First-principles data

formula & space group & system & theory & remark & result \\
\hline
RbPd$_{2}$F$_{5}$ & Imma, #74 & neutral vacancy on the F sublattice ($\mathrm{V_{F}}$) (site 2 of 2), 32-atom simulation cell & PBEsol & doubtful: the cell isn't fully relaxed & density of states N(E) averaged over approximately E$_{F}$ ± 0.4 eV 0.448 states/eV per atom \\
Ru$_{2}$PdNi$_{3}$GeSi$_{2}$ & Amm2, #38 & - & OFR2 & - & formation enthalpy -0.42 eV atom⁻¹ \\
CsMgTlF4 & I4mm & neutral F vacancy (2-fold site), 35-atom cell, from the pure elements & HSE06 & doubtful: it includes the strain energy of another functional's geometry & formation enthalpy 5.50 eV \\
Sr$_{3}$V$_{2}$O$_{8}$ & R-3m, #166 & Al dopant on a vanadium site ($\mathrm{Al_{V}}$), sublattice concentration 1/8 & PBEsol & doubtful: two programs disagree under PBEsol & energy of substitution 5.03 eV \\
(010) K₂RbSb₃Sn surface & Cm & 8.6-Å-thick slab & HISS+SOC & - & computed minimum direct band gap 0.393 eV \\
ScPSe & P4/nmm, #129 & As dopant on a P site ($\mathrm{As_{P}}$), dopant: As, 25% & r2SCAN & - & computed E$_{LUMO}$ − E$_{HOMO}$ 0.000 eV \\
Pt4PdZn5 & P4/mmm & (110) surface, 4.0 Å film & LDA & - & density of states N(E) averaged over approximately E$_{F}$ ± 0.2 eV 0.347 states/eV per atom \\
Ir8Cu & I4/mmm & (110) surface, 11.4 Å film & r2SCAN+SOC & - & computed band-gap energy 0.00 eV \\
Pd2Cu2Sn & C2/m & Zn substituting for Pd, 1 in 12 & PBEsol & - & density of states N(E) averaged over approximately E$_{F}$ ± 0.4 eV 0.353 states/eV per atom \\
Hf$_{2}$V$_{3}$Co & R-3m, #166 & - & LDA & - & density of states N(E) averaged over approximately E$_{F}$ ± 0.4 eV 1.088 states/eV per atom \\
CaMnIn$_{5}$ & P4/mmm, #123 & neutral vacancy on the In sublattice ($\mathrm{V_{In}}$) (12-fold site), 28-atom simulation cell & PBEsol+DMFT & - & largest persistent d-electron local moment in the paramagnet 3.236 μB; largest instantaneous d-electron local moment 3.429 μB \\
Na2HgGeS4 & Fmm2 & - & HSE06 & - & cell length a 7.923 angstrom; cell length b 7.922 angstrom; lattice constant c 12.88 angstrom; crystal density 3.676 g/cc; mean nearest-neighbor separation 2.393 angstrom; average distance from Na to its 4 nearest neighbors 2.727 angstrom \\
(10-10) Ti$_{2}$CoGa$_{3}$ surface & P6$_{3}$/mmc, #194 & 4.3-Å-thick slab & HISS & doubtful & workfunction 4.02 eV \\
Ti2Al & P63/mmc & - & PBEsol & - & density of states N(E) averaged over approximately E$_{F}$ ± 0.2 eV 1.134 states/eV per atom \\
(100) CaMn$_{2}$NP surface & Cmcm, #63 & 7.1-Å-thick slab & r2SCAN & - & γ$_{surf}$ 1.40 J/m² \\
(010) double perovskite Ca$_{2}$FeOsO$_{6}$ surface & P2$_{1}$/c, #14 & 5.5-Å-thick slab & r2SCAN & - & γ$_{surf}$ 1.40 J/m² \\
(010) Sc$_{2}$PtPdGa$_{4}$ surface & Amm2, #38 & 6.3-Å-thick slab & HSE06 & - & workfunction 4.40 eV \\
Ba$_{2}$CuO$_{3}$ & Immm, #71 & - & PBEsol+DMFT & - & largest persistent d-electron local moment in the paramagnet 0.053 μB; largest instantaneous d-electron local moment 0.689 μB \\
Cd$_{5}$Zn$_{3}$Se$_{6}$Te$_{2}$ & R3m, #160 & Cu dopant on a Zn site ($\mathrm{Cu_{Zn}}$) (site 1 of 3), sublattice concentration 1/9 & r2SCAN & doubtful: the moment doesn't fit the electron count, so bands are partly filled on this k-mesh & net μ$_{spin}$ per cell 0.555 μB; maximum spin magnetic moment on a single atom 0.115 μB \\
CaRh3Ge2 & P6/mmm & - & PET-OMAD-S (machine-learned potential) & - & polycrystalline shear modulus in the Voigt-Reuss-Hill approximation 74.67 GPa; E$_{Hill}$ 191.2 GPa; stiffness matrix element C11 215.9 GPa; stiffness matrix element C12 73.41 GPa; stiffness matrix element C13 116.1 GPa; stiffness matrix element C33 298.9 GPa \\
α-As2Te3 & C2/m & Sc substituting for Te (site 1 of 3), 1 in 18 & rVV10 & - & energy of substitution -0.70 eV \\
SrMgCu$_{2}$Ga$_{2}$ & P-3m1, #164 & - & HSE06 & - & density of states N(E) averaged over approximately E$_{F}$ ± 0.2 eV 0.326 states/eV per atom \\
Cd2HgSeTe2 & Cm & (010) surface, 6.8 Å film & r2SCAN & - & γ$_{surf}$ 0.27 J/m² \\
(100) BeZn$_{3}$Se$_{4}$ surface & I-42m, #121 & 13.8-Å-thick slab & TASK & - & ionization potential 6.31 eV \\
In2GaAlAs4 & P-4m2 & Te substituting for As (next to 2 Ga and 2 In), 1 in 16 & optB86b-vdW & - & computed E$_{LUMO}$ − E$_{HOMO}$ 0.000 eV \\
Ba$_{3}$Sc$_{2}$ZrO$_{9}$ & P-3m1, #164 & neutral native O interstitial ($\mathrm{O_{i}}$), 30-atom simulation cell & r2SCAN & - & density of states N(E) averaged over approximately E$_{F}$ ± 0.4 eV 0.729 states/eV per atom \\
MgBeGe2P3Sb & P1 & - & r2SCAN-L & - & computed band-gap energy 0.79 eV \\
AgHg2AlS4 & I-42m & (100) surface, 8.6 Å film & LDA & - & computed minimum direct band gap 1.427 eV \\
(001) Ca$_{2}$ZnO$_{3}$ surface & Immm, #71 & 14.5-Å-thick slab & HSE06 & - & EA 1.10 eV \\
(001) LiYS$_{2}$ surface & I4$_{1}$/amd, #141 & 11.0-Å-thick slab & HSE06 & - & ionization potential 5.47 eV \\
WCr$_{7}$ & R-3m, #166 & neutral H interstitial ($\mathrm{H_{i}}$), 32-atom simulation cell & PBEsol & - & density of states N(E) averaged over approximately E$_{F}$ ± 0.4 eV 0.811 states/eV per atom; net μ$_{spin}$ per cell 0.011 μB; maximum spin magnetic moment on a single atom 0.176 μB \\
SrHN & Cmcm & (001) surface, 13.6 Å film & HSE06 & - & computed band-gap energy 2.16 eV \\